[PET-OMat-S (machine-learned potential)] CaF2-type nickel disilicide, Mn atom occupying a Ni lattice site, 1/8 substitution: substitution energy = -0.03 eV
[GGA-PBE] trirutile-type magnesium ditantalate, Mo atom occupying a Ta lattice site, 1/8 substitution: substitution energy = 3.85 eV
[LDA] Ge5SiN8 (Pm, #6), Sb atom occupying a Ge lattice site (site 1 of 5), 1/10 substitution (remark: doubtful: it includes the strain energy of another functional's geometry): substitution energy = 3.98 eV
[PET-OMat-S (machine-learned potential)] TiSnBa2O6 (Fm-3m, #225), Ta atom occupying a Sn lattice site, 1/4 substitution: substitution energy = -4.54 eV